First-principles data

compound	system	theory	remark	ΔEB(O 1s) with respect to the pristine-film O average [eV]
InGaZnO4 in a low-density amorphous state at 5.53 g/cm³	O atom (of a hydroxyl; neighbours Zn at 1.93 Å (which has 4 O), Zn at 1.98 Å (5 O); H at 0.973 Å; 0.97 Å from the defect) at interstitial H (charge -1; as a hydroxyl; nearest metals Zn at 2.4 Å, Zn at 2.6 Å, In at 2.8 Å, Zn at 3.2 Å and In at 3.3 Å)	LAK ΔSCF on r²SCAN geometries	a learned potential made the glass; metals trap two of the electrons, and in HSE06 such forms are almost never as stable as charge +1; without the cell's charged background, about 0.2 eV higher per unit of positive charge	0.74